Computed values

With PW91, we obtain for rhombohedral intermetallic Li5Cd2 (R-3m) a calculated band gap of 0.00 eV.